Simulation summary

crystal	system	functional	remark	Si 2p3/2 core-level shift (CLS) from the line of Si with bonds to 3 Cl and to Si in gas-phase Si$_{2}$Cl$_{6}$ [eV]
clean ($\bar{1}$11)-oriented monoclinic HfO$_{2}$ surface	Si atom (bonded to 3 Cl and Si, and to O of the surface) of intact adsorbed Si2Cl6, θ = 0.76 nm⁻²	HSE06 ΔSCF on r2SCAN+rVV10 geometries	not checked against measurements; at best metastable, as a reacted form is lower	-1.64